Computed values

With TASK, we obtain for alpha-LiMgP a theoretical excess of the least direct gap over the band gap in TASK of 1.29 eV.
With TASK, we obtain for Zn2NI (Pnma) a theoretical excess of the least direct gap over the band gap in TASK of 0.04 eV.
Calculations on Rb3Sn2F7 (Fmm2) with TASK yield a theoretical excess of the least direct gap over the band gap in TASK of 0.00 eV.
Calculations on SrGaAsO (P63mc) with TASK yield a theoretical excess of the least direct gap over the band gap in TASK of 0.00 eV.
Calculations on Cd(SCN)2 (P21/c) with TASK yield a theoretical excess of the least direct gap over the band gap in TASK of 0.32 eV.
With TASK, we obtain for GaPO4 (C2221) a theoretical excess of the least direct gap over the band gap in TASK of 0.00 eV.
With TASK, we obtain for Zn2NCl (Pna21) a theoretical excess of the least direct gap over the band gap in TASK of 0.00 eV.
With TASK, we obtain for CaGaF5 (C2/c) a theoretical excess of the least direct gap over the band gap in TASK of 0.00 eV.
Calculations on LiGaSiTe4 (I-4) with TASK yield a theoretical excess of the least direct gap over the band gap in TASK of 0.45 eV.
Calculations on Na2Li4Br3Cl3 (Cm) with TASK yield a theoretical excess of the least direct gap over the band gap in TASK of 0.03 eV.
With TASK, we obtain for Ra2SrBr6 (I4/mmm) a theoretical excess of the least direct gap over the band gap in TASK of 0.00 eV.
Calculations on Ca(SCN)2 (C2/m) with TASK yield a theoretical excess of the least direct gap over the band gap in TASK of 0.26 eV.
With TASK, we obtain for o-P2O5 a theoretical excess of the least direct gap over the band gap in TASK of 0.00 eV.
With TASK, we obtain for Rb3YF6 (R3) a theoretical excess of the least direct gap over the band gap in TASK of 0.07 eV.
With TASK, we obtain for Ag3Ir(CN)6 (Cm) a theoretical excess of the least direct gap over the band gap in TASK of 0.25 eV.
Calculations on Li2CdGeTe4 (I-4) with TASK yield a theoretical excess of the least direct gap over the band gap in TASK of 0.25 eV.
Calculations on AgCdVO4 (I-4) with TASK yield a theoretical excess of the least direct gap over the band gap in TASK of 0.25 eV.
Calculations on CaHg2TiF6 (Fm-3m) with TASK yield a theoretical excess of the least direct gap over the band gap in TASK of 0.12 eV.
Calculations on ordered Rb0.5Li0.5Cl (Cmcm) with TASK yield a theoretical excess of the least direct gap over the band gap in TASK of 0.00 eV.
With TASK, we obtain for AgCN (R3m) a theoretical excess of the least direct gap over the band gap in TASK of 0.58 eV.
With TASK, we obtain for orthorhombic AgSCN (Pnnm) a theoretical excess of the least direct gap over the band gap in TASK of 0.03 eV.
With TASK, we obtain for Li2SrSiS4 (I-42m) a theoretical excess of the least direct gap over the band gap in TASK of 0.00 eV.
With TASK, we obtain for LiZnAuBr4 (Pc) a theoretical excess of the least direct gap over the band gap in TASK of 0.47 eV.
With TASK, we obtain for Cs2RbYF6 (Fm-3m) a theoretical excess of the least direct gap over the band gap in TASK of 0.01 eV.